Computed values

reaction Ru(dmbd)(CO)3* + O* → Ru(CH3C(CH2)C(CH2)CH2)(CO)3* + OH* on Ru(10-15), dmbd: 2,3-dimethylbutadiene by optB88-vdW//rev-vdW-DF2 (remark: the same calculation in rev-vdW-DF2 missed its lab check; the barrier may be too low, as DFT didn't follow the whole path; a much lower path may exist) -> activation barrier from the separately adsorbed reactants 2.18 eV
*MoHO$_{2}$I + *H → *MoO$_{2}$I + *H$_{2}$ on Mo(110) by rev-vdW-DF2 (remark: this method missed its lab check; only an estimate, as no saddle converged) -> activation barrier from the separately adsorbed reactants 1.32 eV